Crystal  Case  Theory  Remark  Mean Born charge of magnesium [e]  Mean Born charge of hafnium [e]  Mean Born charge of zirconium [e]  Mean Born charge of oxygen [e]
tetragonal (P42/nmc) phase of Hf₀.₅Zr₀.₅O₂ doped with Mg on 3.12% of cation sites, with 1.56% of the O sites vacant for charge compensation  +3% biaxial strain relative to the polar phase's (111) plane, lowest-energy orientation for this phase, one Zr₁₆Hf₁₅MgO₆₃ SQS cell  r2SCAN+rVV10  the tetragonal cell is distorted, and is tetragonal only on average  2.25  5.18  5.29  -2.61